{"formula": "Si2N2O", "sg": "Cmc21", "case": "Co on Si's site, charge +1, spin 3, about C1 symmetry, nucleus: Co with 1 O at 1.74 Å and 3 N at 1.80 to 1.91 Å, part of the defect and with the most spin", "xc": "DD-PBE0 on HSE06 geometries", "remark": "transition-metal guests' couplings missed their lab check; the orbital term is left out, and may be large", "isotropic ⁵⁹Co hyperfine coupling a [MHz]": -108, "axial ⁵⁹Co hyperfine coupling b (A∥ = a + 2b) [MHz]": 20.7}
{"formula": "HfSiO4", "sg": "I41/amd", "case": "Co on Hf's site, charge -2, spin 3/2, about Cs symmetry, nucleus: Co with 6 O at 2.05 to 2.33 Å, part of the defect and with the most spin", "xc": "PBEsol on HSE06 geometries", "remark": "transition-metal guests' couplings missed their lab check; the orbital term is left out, and may be large", "isotropic ⁵⁹Co hyperfine coupling a [MHz]": -146, "axial ⁵⁹Co hyperfine coupling b (A∥ = a + 2b) [MHz]": -18.1}
{"formula": "anatase titanium dioxide", "sg": "I4_1/amd, tetragonal", "case": "point defect Co_Ti, charge +2, spin 3/2, about C1 symmetry, nucleus: Co with 6 O at 1.76 to 1.93 Å, part of the defect and with the most spin", "xc": "HSE06", "remark": "transition-metal guests' couplings missed their lab check; a lower, rearranged state exists; the orbital term is left out, and may be large", "isotropic ⁵⁹Co hyperfine coupling a [MHz]": -75.0, "axial ⁵⁹Co hyperfine coupling b (A∥ = a + 2b) [MHz]": -46.6}